Calculated properties

At the r²SCAN level, Pb6Cr2O9 (space group R32) shows a ΔHf of -1.2 eV/atom.

According to r2SCAN+rVV10, Y2FeC4 (space group Ibam) has a ΔHf of -0.4 eV/atom.